Simulation summary

Formula	Case	Theory	Remark	Bottom of the slab's unoccupied states relative to vacuum at the end of the step, with any evolved gas removed [eV]
Si(111), with one H on each top Si atom	etch step (*Si)SiH3 + HF(g) + H2O(g) → *SiH + H2O(g) + SiH3F(g) (HF breaking the last Si-Si back bond, with H2O as the proton's relay), 1.15 nm² cell	HSE06-D3(BJ)//r2SCAN+rVV10	its k-points omit Γ, so the gap may be too wide	-3.42